DFT results

Crystal & Symmetry & Case & Theory & Remark & Result \\
\hline
Ta2WCu & P4/mmm & - & PBEsol & - & lowest Γ-point phonon frequency excluding acoustic modes (imaginary reported as negative) 102.0 cm-1 \\
HfZrCS & P6₃mc & neutral native Zr interstitial, 32-atom supercell & r2SCAN & - & density of states within about 0.4 eV of the Fermi energy 0.299 states/eV per atom \\
CsAu₃S₂ & P-3m1 & neutral O interstitial, 36-atom host supercell, chemical potentials taken from the elemental phases & PBEsol & - & ΔEf -0.22 eV \\
GdMnSi & P4/nmm & Ge substituting for Si, 1 in 8 & PBEsol & - & a 3.911 Å; cell length c 7.064 Å; average distance from the dopant site to its 4 nearest neighbors 2.467 Å; relative change in volume per atom 0.421 % \\
La₂Rh₃Ge & P6₃/mmc & neutral vacancy on the Rh sublattice, 36-atom supercell & BEEF-vdW & - & density of states within about 0.4 eV of the Fermi energy 0.687 states/eV per atom \\
Mg2Mo3O8 & P63mc & Mn substituting for Mg (4-fold site), 1 in 4 & HSE06 & doubtful: the cells may differ in a second way, such as a distortion that only some of them made, so their differences needn't come from the stated change & calculated width of the largest electronic gap close to EF 1.896 eV; calculated energy of the lowest unoccupied state relative to the highest occupied state 1.896 eV \\
Sc₃Pt₂ & P-3m1 & (10-10) slab, 15.7 Å thick film & WC & - & density of states within about 0.2 eV of the Fermi energy 0.793 states/eV per atom \\
ZrTi₂N₄ & Cmcm & - & r2SCAN & - & calculated band gap 0.00 eV \\
Nb5Cr4Fe & P4/mmm & (101) surface, 12.0 Å film & HSE06 & - & electron work function 3.88 eV \\
ScPd₆Ga₂ & C2/m & - & r2SCAN & - & volume per atom 15.3 A^3/atom \\
Cu₅Al₄ & I4/mmm & Pd-on-Cu substitution (next to 4 Al and 8 Cu), substitution level 1/15 & optB88-vdW & doubtful: it includes the strain energy of another functional's geometry & substitution energy -1.30 eV \\
Ga₃AlP₄ & P3m1 & neutral Ga-on-P antisite (site 3 of 8), 48-atom supercell & LDA & doubtful & total spin moment per cell 0.000 μB \\